Calculated properties

Q: What does transition-state theory on optB88-vdW//r²SCAN+rVV10 (no better than guessing on published processes) give for the initial uptake of HfCl4 after the inhibitor butylphosphonic acid (100 Pa; a full layer wherever it stays) on Si(100)-(2×1) surface with two H per dimer (one on each atom) versus an amorphous SiO2 surface with 4.1 OH sites per nm² (10 Pa precursor partial pressure) (remark: r2SCAN+rVV10 missed its lab check on sticking probabilities; first steps on ideal surfaces, not a film's selectivity; one patch of a glass that a learned potential made; the slab has a lower form; this approach missed its lab check on selectivity; uptake on SiO2 may be too high)?
A: The log10 relative uptake rate (H-terminated Si vs. SiO2, 150 °C) is -24.0, the log10 relative uptake rate (H-terminated Si vs. SiO2, 250 °C) is -19.8 and the log10 relative uptake rate (H-terminated Si vs. SiO2, 350 °C) is -17.0.